LDA run on InS (R3m), neutral In vacancy (site 1 of 2), 28-atom cell, S-rich (remark: doubtful: it includes the strain energy of another functional's geometry) finished: formation energy = 1.61 eV
PBE+D3(BJ) run on TiSnS₃Se (P3m1, #156), Vac_S⁰ (site 2 of 3), +1.6% biaxial (0001) strain, 24-atom supercell, elemental reference states finished: formation energy = 2.81 eV